{"compound": "orthorhombic GeSe", "method": "r2SCAN+rVV10", "lowest Γ-point optical vibrational wavenumber [1/cm]": 41, "wavenumber of the highest vibrational mode at the Brillouin zone center with TO–LO splitting [1/cm]": 232}
{"compound": "P2SeS2", "space_group": "C2, #5", "method": "r2SCAN+rVV10", "lowest Γ-point optical vibrational wavenumber [1/cm]": 48, "wavenumber of the highest vibrational mode at the Brillouin zone center with TO–LO splitting [1/cm]": 487}
{"compound": "LaOsH8", "space_group": "I-4m2", "method": "PBEsol", "lowest Γ-point optical vibrational wavenumber [1/cm]": 60, "highest zone-centre vibrational wavenumber excluding the longitudinal-optical (LO) shift [1/cm]": 1917, "frequency ω for in-phase motion of hydrogen and its periodic copies [1/cm]": 1137}
{"compound": "BiAg2Tl3Te4", "space_group": "C2/m, #12", "method": "r2SCAN+rVV10", "lowest Γ-point optical vibrational wavenumber [1/cm]": 26, "maximum vibrational wavenumber [1/cm]": 126}
{"compound": "Ga2BaSe4", "space_group": "Cccm, #66", "method": "r2SCAN+rVV10", "lowest Γ-point optical vibrational wavenumber [1/cm]": 33, "wavenumber of the highest vibrational mode at the Brillouin zone center with TO–LO splitting [1/cm]": 291}
{"compound": "Bi3LaS6", "space_group": "P21/m, #11", "method": "r2SCAN+rVV10", "lowest Γ-point optical vibrational wavenumber [1/cm]": 28, "wavenumber of the highest vibrational mode at the Brillouin zone center with TO–LO splitting [1/cm]": 305, "mean polar phonon frequency [1/cm]": 73}
{"compound": "Bi8GaB23S48", "space_group": "P1", "method": "r2SCAN+rVV10", "lowest Γ-point optical vibrational wavenumber [1/cm]": 10, "wavenumber of the highest vibrational mode at the Brillouin zone center with TO–LO splitting [1/cm]": 984}
{"compound": "LaPbLiCl6", "space_group": "P3, #143", "method": "r2SCAN+rVV10", "lowest Γ-point optical vibrational wavenumber [1/cm]": 42, "wavenumber of the highest vibrational mode at the Brillouin zone center with TO–LO splitting [1/cm]": 271, "mean polar phonon frequency [1/cm]": 78}
{"compound": "AlNaK2F6", "space_group": "Fm-3m, #225", "method": "r2SCAN+rVV10", "lowest Γ-point optical vibrational wavenumber [1/cm]": 67, "wavenumber of the highest vibrational mode at the Brillouin zone center with TO–LO splitting [1/cm]": 675}
{"compound": "Tl2SeO3", "space_group": "Cm", "method": "r2SCAN+rVV10", "lowest Γ-point optical vibrational wavenumber [1/cm]": 31, "wavenumber of the highest vibrational mode at the Brillouin zone center with TO–LO splitting [1/cm]": 809, "smallest principal static dielectric constant": 15.66}
{"compound": "SiO2", "space_group": "I-42d", "method": "r2SCAN+rVV10", "lowest Γ-point optical vibrational wavenumber [1/cm]": 158, "wavenumber of the highest vibrational mode at the Brillouin zone center with TO–LO splitting [1/cm]": 1229}
{"compound": "Cs2GeCl4", "space_group": "Fmm2, #42", "method": "r2SCAN+rVV10", "lowest Γ-point optical vibrational wavenumber [1/cm]": 40, "wavenumber of the highest vibrational mode at the Brillouin zone center with TO–LO splitting [1/cm]": 268}
{"compound": "ScAuSe2", "space_group": "R-3m, #166", "method": "r2SCAN+rVV10", "lowest Γ-point optical vibrational wavenumber [1/cm]": 56, "wavenumber of the highest vibrational mode at the Brillouin zone center with TO–LO splitting [1/cm]": 319}
{"compound": "AuRbP", "space_group": "Cmce, #64", "method": "r2SCAN+rVV10", "lowest Γ-point optical vibrational wavenumber [1/cm]": 39, "wavenumber of the highest vibrational mode at the Brillouin zone center with TO–LO splitting [1/cm]": 421}
{"compound": "LaCaN2H", "space_group": "R3m, #160", "method": "r2SCAN+rVV10", "lowest Γ-point optical vibrational wavenumber [1/cm]": 121, "wavenumber of the highest vibrational mode at the Brillouin zone center with TO–LO splitting [1/cm]": 3241, "mean polar phonon frequency [1/cm]": 190}
{"compound": "HgK2F4", "space_group": "I4/mmm, #139", "method": "r2SCAN+rVV10", "lowest Γ-point optical vibrational wavenumber [1/cm]": -70, "wavenumber of the highest vibrational mode at the Brillouin zone center with TO–LO splitting [1/cm]": 463}